Simulation summary

PET-MAD, by classical dynamics predicts that AlNa3F6 (P21/c, No. 14) (element: Na, temperature: 800, vacancies: 2) has a base-10 logarithm of the sodium tracer diffusivity D* (or its upper bound) at 800 K and 2% vacancies on the Na sublattice, by MD using a universal MLIP of -6.43 cm²/s, a base-10 logarithm of the sodium ion conductivity (or its upper limit) at 800 K with 2% vacancies on the sodium sublattice from molecular dynamics using a universal machine-learning potential of -1.48 S/cm and an Arrhenius activation energy of sodium diffusivity with 2% of sodium sites unoccupied from MD simulations using a foundation potential of 0.28 eV.